Calculated properties

Formula	Space group	System	Functional	Remark	Result
hydroxylated (0001) slab of hexagonal La2O3 (OH coverage: 10.0 nm⁻²)	-	surface O atom (bonded to H and 3 La; 0.3 Å below the adsorbate-free surface's top heavy atom; one of 2 alike) beside reacted SiCl4 (split into Cl3Si (on O) and Cl (on La)), at a coverage of 0.83/nm²	PBEsol ΔSCF on r2SCAN+rVV10 geometries	its lab check passed, but had no case like this; one of several forms of this termination; the surface is metastable, as it has a lower form; other products may be lower; a little less sure, as it converged slowly	O 1s core-level binding energy (CLBE, from the surface's pre-adsorption vacuum level, aligned to one measured peak) 534.24 eV
Al(N(CH3)2)3 adsorbed on Al/Cu-terminated θ-CuAl2(101)	-	-	RPBE//rev-vdW-DF2	the same calculation in rev-vdW-DF2 missed its lab check	energy of adsorption (negative = exothermic) -0.72 eV; E_f (vs. Al(s), CH4(g), NH3(g), H2(g)) 5.74 eV
a-InZnO (In:Zn = 1:5)	-	O atom (bonded to 1 In and 4 Zn; 3.24 Å from the defect) at interstitial H (charge +1; as a hydroxyl; nearest metals Zn at 2.3 Å, Zn at 2.4 Å, In at 2.5 Å, In at 2.7 Å and Zn at 2.9 Å)	r2SCAN meta-GGA	not checked against measurements; a learned potential made the glass; without the cell's charged background, about 0.2 eV higher per unit of positive charge; with the core hole its sign may differ	ΔEB(O 1s, initial state) with respect to the pristine-film O average 0.10 eV; O 1s BE shift (initial state only, same atom, defective minus pristine) 0.09 eV
gaseous SiMe2(NH2)	-	name: amidodimethylsilicon	binary-encounter-Bethe (BEB) theory on G0W0 levels//ωB97X-D3(BJ)	this method missed its lab check	peak electron-impact total ionization cross section (TICS) 13.1 Å²
wurtzite GaN	P63mc	Mn on Ga's site next to interstitial N, charge -1, spin 2, about Cs symmetry, nucleus: N with 1 N at 1.41 Å, 2 Ga at 1.85 to 2.02 Å and 1 Mn at 1.92 Å, part of the defect, 1.92 Å from the atom with the most spin, mean of 2 alike	DD-PBE0 on HSE06 geometries	-	¹⁴N isotropic hyperfine coupling constant -0.62 MHz; ¹⁴N dipolar HFCC A_dip (A∥ = A_iso + 2A_dip) -1.81 MHz; ¹⁴N NQCC 3.58 MHz; integrated spin magnetization in the atom's Voronoi volume -0.091 electrons
gas-phase dissociative electron attachment e⁻ + CoCp(CO)(NMe3) → CoCp(CO)⁻ + NMe3	-	-	ωB97M-V//ωB97X-D3(BJ)	not checked against measurements; a ground state's spin is unsure; spin-contaminated	thermodynamic threshold energy at 0 K -0.17 eV
the reaction Rh(CH2CHCH2)3* → Rh(CH2CHCH2)2* + CH2CHCH2* on Rh(211) precovered with 7.9 O per nm²	-	1.78 nm² cell	harmonic transition-state theory on RPBE//rev-vdW-DF2	may be too fast, as any rise to the separated fragments isn't counted	log10 of the probability of reaction per impinging gas molecule at 300 °C, provided the layer does not block it -15.9
BiSbTe3	P2/m	Gd atom occupying a Bi lattice site (Gd_Bi), ordered alloy	r2SCAN+rVV10	-	shortest Gd–Te bond length, q = 0 3.10 Å; displacement of Gd from the lattice site in charge state 0 0.14 Å
ZrB2 (zirconium boride)	P6/mmm	added Ge atom, B-site kick-out, with the displaced B kept in the cell	r2SCAN meta-GGA	-	local magnetic moment on Ge 0 Bohr magnetons; relaxation volume 23.8 Å³; closest Ge-B contact 2.05 Å; closest Ge-Zr contact 2.63 Å
hydroxylated α-Al2O3(0001) with 15.3 bridging OH per nm²	-	reaction O-WF5* + H2O → O-WF4(OH)* + HF (co-reactant's ligand exchange; following O-H* + WF6 → O-WF5* + HF; the grafted W is bonded to one O of the surface), A_cell = 1.37 nm²	transition-state theory on r2SCAN+rVV10	this method missed its lab check on barriers	common logarithm of the reaction rate in s⁻¹ per open site under 1 Torr of reactant gas at 100 °C -1.9; common logarithm of the reaction rate in s⁻¹ per open site under 1 Torr of reactant gas at 200 °C -1.3; common logarithm of the reaction rate in s⁻¹ per open site under 1 Torr of reactant gas at 300 °C -1.0; common logarithm of the reaction rate in s⁻¹ per open site under 1 Torr of reactant gas at 400 °C -0.7; log10 of the first-order rate constant in s⁻¹ for barrier crossing from the adsorbed state at 100 °C -0.6; log10 of the first-order rate constant in s⁻¹ for barrier crossing from the adsorbed state at 200 °C 1.8
vapor-phase conversion of NiCl2 and Ga(CH3)3 into Ni(CH3)Cl and Ga(CH3)2Cl by exchange of ligands	-	-	collision-limit rate theory on PBE0-D3(BJ)//ωB97X-D3(BJ)	not checked against measurements; no saddle was found, and the real rate may be far lower; the pair may be trapped as a complex	log10 of an upper limit on the rate constant (cm³ molecule⁻¹ s⁻¹) at 100 °C in the high-pressure limit -9.7; log10 of an upper limit on the rate constant (cm³ molecule⁻¹ s⁻¹) at 200 °C in the high-pressure limit -9.6; log10 of an upper limit on the rate constant (cm³ molecule⁻¹ s⁻¹) at 300 °C in the high-pressure limit -9.5; log10 of an upper limit on the rate constant (cm³ molecule⁻¹ s⁻¹) at 400 °C in the high-pressure limit -9.5
the gas-phase abstraction Cu(iPr-amd) + O → Cu(CH3CH(CH3)NC(CH2)NCH(CH3)CH3) + OH	-	iPr-amd: N,N'-diisopropylacetamidinate	PW6B95-D3(BJ)//ωB97X-D3(BJ)	the same calculation in ωB97M-V missed its lab check on transition metals' reaction enthalpies	heat of reaction ΔH at 298 K -28.2 kJ/mol
ZrCl4 adsorbate on MgO(111) hydroxylated to 13.1 bridging OH per nm²	-	1.09 intact molecules per nm²	HSE06-D3//r2SCAN+rVV10	not checked against measurements	adsorption energy, defined as E(adsorbate/surface) − E(surface) − E(free adsorbate) -3.01 eV
gaseous Ir(NO)	-	name: nitrosyliridium	binary-encounter-Bethe (BEB) theory on Hartree-Fock orbitals with an ωB97M-V threshold	not checked against measurements; its ionization threshold is unsure	Maxwell-averaged electron ionisation rate coefficient ⟨σv⟩ at Te = 2 eV 9.2e-16 m³/s; Maxwell-averaged electron ionisation rate coefficient ⟨σv⟩ at Te = 3 eV 5.1e-15 m³/s; Maxwell-averaged electron ionisation rate coefficient ⟨σv⟩ at Te = 5 eV 2.4e-14 m³/s; Maxwell-averaged electron ionisation rate coefficient ⟨σv⟩ at Te = 10 eV 9.3e-14 m³/s
GaAl7N8	Cm	Li atom occupying a Ga lattice site (Li_Ga), ordered alloy, chemical potentials referenced to the elemental phases	HSE06 hybrid DFT	not checked against measurements	defect formation energy at the valence band maximum (q = -2) 7.45 eV
clean rutile SnO2(110)	-	ordered monolayer of the phosphonic acid C6H2F5O3P (R-PO(OH)2 → RPO3H* + H*, R = pentafluorophenyl, H* on a surface anion)	optB88-vdW on rev-vdW-DF2 geometries	this kind of calculation missed its lab check; sensitive to the slab's thickness; at one density or more, protons moved, so the layer isn't quite the equation's product	packing density with the lowest energy per molecule among 1.86, 2.33 and 3.11 1.86 molecules/nm²